DFT results

r2SCAN predicts that Na2Se5 [C2/m] (+2.25% shear strain between [001] and [010]) has a median of the energy distribution of optical transitions of 2.717 eV, a strain-induced change in total energy of 0.150 meV/atom and a shearing stress (τ) of 0.087 GPa.
mBJ predicts that thortveitite-type Sc<sub>2</sub>Ge<sub>2</sub>O<sub>7</sub> has a median of the energy distribution of optical transitions of 10.10 eV.
PBEsol gives LaHfSbO6 [P312] (+0.5% biaxial strain in the (11-20) plane) a median of the energy distribution of optical transitions of 8.416 eV, a strain-induced change in total energy of 0.320 meV/atom and a mean in-plane stress (negative in compression) of 0.927 GPa.
AK13 gives cubic KNbO<sub>3</sub> (uniaxially strained by +3% along [001], zero transverse strain) a median of the energy distribution of optical transitions of 4.990 eV.
r2SCAN predicts that orthorhombic Al<sub>4</sub>CO<sub>4</sub> [Cmc2<sub>1</sub>] (under uniaxial strain of +0.5% in the [100] direction) has a median of the energy distribution of optical transitions of 9.761 eV, a strain-induced change in total energy of 0.209 meV/atom and a σ<sub>uniaxial</sub> (tensile > 0) of 1.157 GPa.
PBEsol gives tetragonal Ge<sub>2</sub>SiN<sub>4</sub> [I-42d] (under uniaxial strain of -1% in the [001] direction) a median of the energy distribution of optical transitions of 8.457 eV, a strain-induced change in total energy of 0.652 meV/atom and a σ<sub>uniaxial</sub> (tensile > 0) of -1.857 GPa.
HLE16 gives monoclinic CuNbO<sub>3</sub> [P2<sub>1</sub>/c] (under biaxial strain of -1% in the (001) plane) a median of the energy distribution of optical transitions of 3.633 eV.
r2SCAN predicts that tetragonal YNbO<sub>4</sub> (under biaxial strain of +1% in the (001) plane) has a median of the energy distribution of optical transitions of 8.530 eV, a strain-induced change in total energy of 2.333 meV/atom and a mean in-plane stress (negative in compression) of 3.299 GPa.
PBEsol gives InSeO3F [P-1] (in the unit cell of ScSeO3F) a median of the energy distribution of optical transitions of 8.317 eV.
PBEsol predicts that rhombohedral CaGeC<sub>2</sub>O<sub>6</sub> [R-3] has a median of the energy distribution of optical transitions of 7.350 eV.
MGGAC predicts that rhombohedral MgPb<sub>5</sub>Se<sub>6</sub> [R32] has a median of the energy distribution of optical transitions of 4.152 eV.
HSE06 gives 2H-WTe<sub>2</sub> (external pressure of 1 GPa) a median of the energy distribution of optical transitions of 4.130 eV.